Computed values

| compound | symmetry | case | functional | remark | result |
|---|---|---|---|---|---|
| SrLaPS | R3m | (11-20) surface, ending in SrLaPS over SrLaPS | r²SCAN+rVV10 | - | occupied surface-state level above the bulk VBM 0.36 eV; directionally averaged tensile surface stress 0.6 N/m |
| KPrF4 | #62 | (100) surface, half a layer of F termination above 2 F and F | DFT (r2SCAN) | 4f levels left out | occupied surface-state level above the bulk VBM 0.49 eV; surface LUMO depth below the bulk conduction band minimum 1.10 eV; directionally averaged tensile surface stress 0.8 N/m |
| NaNb3O8 | #72 | (011) surface, O termination above O and 2 O | DFT (r2SCAN) | - | occupied surface-state level above the bulk VBM 0.30 eV; directionally averaged tensile surface stress 4.7 N/m |
| Ga2AlVO6 | #15 | (110) surface, O termination above V | r²SCAN+U | - | occupied surface-state level above the bulk VBM 0.65 eV; directionally averaged tensile surface stress 0.8 N/m |
| Sr2PdO3 | #71 | (110) surface, half a layer of O termination above Sr2PdO2 | DFT (r2SCAN) | - | occupied surface-state level above the bulk VBM 0.16 eV; surface LUMO depth below the bulk conduction band minimum 0.28 eV; directionally averaged tensile surface stress 0.2 N/m |
| Ba2IrO5 | #62 | (100) surface, Ba (out of BaIr) termination above 2 O, O, Ir (out of BaIr) and BaO | DFT (r2SCAN) | - | occupied surface-state level above the bulk VBM 0.51 eV; directionally averaged tensile surface stress 0.7 N/m |
| KIrF6 | R-3 | (11-20) surface, ending in F over F, F and KIr | DFT (r2SCAN) | - | occupied surface-state level above the bulk VBM 0.17 eV; directionally averaged tensile surface stress 0.1 N/m |
| CaPtF6 | #163 | (10-12) surface, 2 F termination above 2 F | DFT (r2SCAN) | - | occupied surface-state level above the bulk VBM 0.49 eV; surface LUMO depth below the bulk conduction band minimum 0.36 eV; directionally averaged tensile surface stress 1.1 N/m |
| Ba3OS2 | #164 | (10-13) surface, half a layer of O termination above Ba | r²SCAN+rVV10 | - | occupied surface-state level above the bulk VBM 0.20 eV; directionally averaged tensile surface stress 0.1 N/m |
| Sr2Ca(PO4)2 | R-3m | (10-11) surface, ending in half a plane of Ca over Sr | DFT (r2SCAN) | - | occupied surface-state level above the bulk VBM 0.31 eV; directionally averaged tensile surface stress 0.4 N/m |
| Gd2ZrO5 | #63 | (100) surface, Gd2ZrO5 termination above Gd2ZrO5 | DFT (r2SCAN) | - | occupied surface-state level above the bulk VBM 0.45 eV; directionally averaged tensile surface stress 1.2 N/m |
| LaV3O9 | P21/m | (001) surface, ending in 2 O over VO | DFT (r2SCAN) | - | occupied surface-state level above the bulk VBM 0.10 eV; directionally averaged tensile surface stress 1.2 N/m |